First-principles data

Within r2SCAN+U+rVV10, NiP4O11 (space group P21/c) is found to have a K0 of 38 GPa.